Computed values

Within PBE0@PBE, a freestanding sheet of tetragonal yttrium oxyiodide (No. 129) (1-layer slab) is found to have a CBM depth below vacuum of 1.94 eV.